First-principles data

At the optB86b-vdW level, S substituting for Cl in AgBi2Se3Cl (P21/m) (1 in 4) (remark: doubtful: it includes the strain energy of another functional's geometry) shows a ΔE_sub of 1.77 eV.
According to SevenNet-l3i5 (machine-learned potential), substitutional barium on the potassium site (next to 3 Bi and 6 K) in Bi1 K2 Rb1 (P-6m2) (site fraction 1/12) has a ΔE_sub of -0.61 eV.
According to DFT-r2SCAN, substitutional lithium on the zinc site (next to 1 Rh, 9 Ti and 4 Zn) in Rh1 Ti3 Zn2 (P4mm) (site fraction 1/8) has a ΔE_sub of 1.27 eV.
At the DFT-r2SCAN level, substitutional oxygen on the sulfur site in Cd1 Cu2 Ge1 S2 Te2 (Fmm2) (site fraction 1/8) shows a ΔE_sub of -0.49 eV.